DFT results

Ta2AlC (space group P63/mmc), B trapped at a vacancy of C, B next to 6 Ta / DFT-r2SCAN / closest B-Ta contact: 2.20 Å / distance from B to the nearest ideal C lattice site (vacant): 0.00 Å